First-principles data

GGA-PBE run on Si6C5Ge in P3m1, No. 156 (remark: doubtful: it includes the strain energy of another functional's geometry) finished: formation energy per atom = -0.04 eV per atom
PET-OMAD-S (machine-learned potential) run on CsSnClI2 in Pmmm finished: formation energy per atom = -1.18 eV per atom
vdW-DF run on Sn3TiS4Se4 in P-3m1, No. 164 finished: formation energy per atom = -0.62 eV per atom
PBE+U run on Tl2Ti7Cr2O19 (thallium titanium chromium oxide) in C2/m, No. 12 finished: formation energy per atom = -2.88 eV per atom
r²SCAN+rVV10 run on intermetallic SnPb in Fm-3m, No. 225 finished: formation energy per atom = 0.15 eV per atom
GGA-PBE run on SiGe7 in Pmm2, No. 25 finished: formation energy per atom = 0.01 eV per atom
PET-OMat-S (machine-learned potential) run on BiGaAl2Sb4 in P-4m2 finished: formation energy per atom = 0.00 eV per atom
WC run on SnGe (tin germanide) in P6_3mc, No. 186 finished: formation energy per atom = 0.04 eV per atom
PBE+D3(BJ) run on Al4SeS3 in P-6m2, No. 187 finished: formation energy per atom = -0.86 eV per atom
PBE+D3(BJ) run on NbAsBr in P3m1 finished: formation energy per atom = -0.45 eV per atom
PBEsol+D3(BJ) run on InGa2P3 in Imm2 finished: formation energy per atom = -0.27 eV per atom
GGA-PBEsol run on Li2Zn2NP in R3m finished: formation energy per atom = -0.35 eV per atom
GGA-PBE run on LaPdInO4 (lanthanum palladium indium oxide) in I4mm, No. 107 finished: formation energy per atom = -1.73 eV per atom
PBE+D4 run on Ga2TeSe in R3m, No. 160 finished: formation energy per atom = -0.39 eV per atom
PBEsol+D3(BJ) run on In2Ge4O11 in P-1, No. 2 (remark: doubtful: it includes the strain energy of another functional's geometry) finished: formation energy per atom = -1.51 eV per atom
r²SCAN+rVV10 run on MgCdS2 in R3m finished: formation energy per atom = -1.25 eV per atom
GGA-PBE run on PbSnBr4 (lead tin bromide) in P4/nmm, No. 129 (remark: doubtful: it includes the strain energy of another functional's geometry) finished: formation energy per atom = -0.76 eV per atom
DFT-LDA run on ScAlB2N4 in Pm, No. 6 (remark: doubtful: it includes the strain energy of another functional's geometry) finished: formation energy per atom = -1.28 eV per atom
DFT-LDA run on HfZr2TaO8 (hafnium zirconium tantalum oxide) in C222, No. 21 (remark: doubtful: it includes the strain energy of another functional's geometry) finished: formation energy per atom = -3.55 eV per atom
optB86b-vdW run on MoSeTe in R3m, No. 160 finished: formation energy per atom = -0.45 eV per atom
PBEsol+D3(BJ) run on Cd2SeTe in P3m1, No. 156 finished: formation energy per atom = -0.26 eV per atom
r2SCAN meta-GGA run on CdVO3 in Cmcm, started as Cmcm finished: formation energy per atom = -2.12 eV per atom
PET-OMat-S (machine-learned potential) run on HfTiSi2 in Pmc21 finished: formation energy per atom = -0.77 eV per atom
GGA-PBE run on intermetallic NiIn4 in I4/mmm, No. 139 finished: formation energy per atom = 0.01 eV per atom